Simulation summary

hydroxylated monoclinic ZrO2(-111) surface (4.5 bridging OH/nm²), surface Zr atom (bonded to 6 O, and to C of the adsorbate; 1.6 Å below the adsorbate-free surface's top heavy atom) beside the adsorbed product of the step OH* + aniline → NHPh* + H2O, at a coverage of 0.75/nm²; r2SCAN ΔSCF on r2SCAN+rVV10 geometries (remark: its lab check passed, but had no case like this; the product may have lower forms; less sure for a transition metal in a compound); Zr 3d5/2 binding energy shift relative to the substrate peak: -0.34 eV; Zr 3d5/2 XPS shift due to initial-state effects, measured from the substrate's own peak: -0.37 eV; final-state (screening) contribution to the Zr 3d5/2 binding energy shift from the substrate line: 0.03 eV